## CdZn2Ga [P4/mmm]
r2SCAN+SOC results
DOS within ~0.2 eV of EF: 0.238 states/eV per atom

## V2TiWS8 [Pmm2]
HSE06+D3(BJ) results
calculated bandgap: 0.00 eV

## Pb5Sn2S5Se2 [R3m]
r²SCAN results
average volume per atom: 26.8 Å3/atom

## NaCaTeI [R3m]
LDA results
harmonic average of the effective mass of holes over crystal directions: 0.697 mₑ